DFT-PBEsol gives YB6 (Pm-3m) a lattice constant a of 4.077 Å. Experiment gives it a = 4.1 Å (cubic).